Q: What does a mean-field microkinetic model on rev-vdW-DF2 (worse than guessing on published processes) give for non-plasma ALD of iridium on (111)-oriented iridium with H$_2$ dosed after each (MeCp)Ir(CHD) pulse (doses: 10 Pa for 2 s then 100 Pa for 10 s, with 5 s purges, chd: 1,3-cyclohexadiene) (remark: this model missed its lab check; the model has no sink for the precursor's carbon, so any that stays limits growth; self-limited growth, with solid C favoured)?
A: The net growth per cycle (GPC) of Ir at 400 °C is 0.91 atoms/nm².